Computed values

SiI4 (space group I-42m); HSE06+D3; theoretical direct band gap 3.855 eV
CsKPH5 (space group Cm, no. 8); DFT (r2SCAN); E_f -0.11 eV atom⁻¹
In2GaB2N5 (space group R3m); MS0; directional harmonic mean hole mass ⟨1/m_h*⟩⁻¹ 0.407 m0
TaIrCo2 (space group Amm2, no. 38); DFT (r2SCAN); E_f -0.27 eV atom⁻¹
GaPbIO6 (space group P312); r2SCAN+rVV10; E_f -1.26 eV atom⁻¹
HfMo2C2 (space group R-3m, no. 166); MS-PBEl (remark: doubtful: it includes the strain energy of another functional's geometry); E_f -0.37 eV atom⁻¹
ErCuGe (space group P6_3/mmc, no. 194); r2SCAN-L; electronic density of states near the Fermi level (within about 0.2 eV) 2.103 states/eV per atom; spin polarization near the Fermi level -91.69 %; largest local spin magnetic moment μ_spin 2.703 μ_B
ZnTe (space group P6422); QSGW; theoretical band-gap energy 1.75 eV [measured: ZnTe (zinc blende, F-43m): band gap = 2.25 eV]
Cu6SiGe (space group Pmm2); LDA (VWN); theoretical band-gap energy 0.00 eV
C28H20N2O4 (space group C2/c), at 1.5 GPa; r2SCAN+D3(BJ) (remark: without LO-TO splitting); maximum zone-center phonon frequency (no LO-TO splitting) 3278 cm-1
Na2VS2F (space group C2/m, no. 12); hybrid DFT (HSE06); E_f -1.87 eV atom⁻¹
Ag2BiAsSe4 (space group Imma, no. 74); hybrid DFT (HSE06) (remark: doubtful: it includes the strain energy of another functional's geometry); E_f -0.17 eV atom⁻¹
Cs3TbF6 (space group Fm-3m); HSE06+SOC; theoretical band-gap energy 4.69 eV
Cs2NaLi2Br5 (space group P1), -3% uniaxial strain along [100]; evGW0@r2SCAN; theoretical direct band gap 7.165 eV
PdAu2F5 (space group C2/m), +2% uniaxial strain along [100], other dimensions held; r2SCAN+D3(BJ) (remark: doubtful); electronic density of states near the Fermi level (within about 0.2 eV) 0.247 states/eV per atom; E(ε) − E(0) 2.500 meV atom⁻¹
Mg2HfZrN4 (space group P2/m), +2% biaxial strain in the (001) plane; DFT-PBEsol; directional harmonic mean hole mass ⟨1/m_h*⟩⁻¹ 0.469 m0; E(ε) − E(0) 12.10 meV atom⁻¹; ⟨σ_∥⟩ (tension positive) 8.341 GPa
AgZnSeH (space group R-3m), on the lattice of NaZnSeH; M06; theoretical direct band gap 2.924 eV
Pd2Ge (space group P6_3/mmc, no. 194); v2-sregTM; electronic density of states near the Fermi level (within about 0.2 eV) 0.518 states/eV per atom
BaAg2GeS3Se (space group P21), -3% biaxial strain in the (100) plane, other dimensions held; DFT-PBEsol; E(ε) − E(0) 16.59 meV atom⁻¹; ⟨σ_∥⟩ (tension positive) -3.776 GPa
AgBGeSe4 (space group I-4, no. 82); hybrid DFT (HSE06); theoretical band-gap energy 2.36 eV
HfPo (space group P6_3/mmc, no. 194); hybrid DFT (HSE06) (remark: doubtful); mean Fermi velocity ⟨v_F⟩ 5.445 10⁵ m/s
VMnCoNi (space group Pmmm, no. 47); DFT (LDA) (remark: without LO-TO splitting); maximum zone-center phonon frequency (no LO-TO splitting) 306 cm-1
HgAlN3O6 (space group R3); MACE-MPA-0 (machine-learned potential); average volume per atom 24.5 Å^3/atom
LiTaTe2 (space group P6_3/mmc, no. 194); SevenNet-0 (machine-learned potential); average volume per atom 23.2 Å^3/atom
wolframite InNbO4; DD-r2SCANH; theoretical band-gap energy 5.38 eV
MnFe2PtPd2 (space group P4mm, no. 99); DFT (r2SCAN); magnetic moment 0.00 μB/atom
InGaAl2N3P (space group Cm); LMBJ; theoretical band-gap energy 0.47 eV
ScGaO3 (space group R-3, no. 148), in the ScAlO3 lattice; MACE-MPA-0 (machine-learned potential); lowest q = 0 optical phonon frequency ν_opt (minus sign if imaginary) 170.6 cm-1
IrPtAg2Al4 (space group P4mm, no. 99); DFT-PBEsol; average volume per atom 15.0 Å^3/atom
La5Si4 (space group C2/m, no. 12); DFT (r2SCAN); E_f -0.73 eV atom⁻¹
Sr5N2Se2 (space group C2/m), at 4 GPa; DFT (r2SCAN); electron effective mass 0.29 m0
In4Sb3PS4 (space group Cm, no. 8); DFT (r2SCAN) (remark: doubtful: it includes the strain energy of another functional's geometry); E_f -0.41 eV atom⁻¹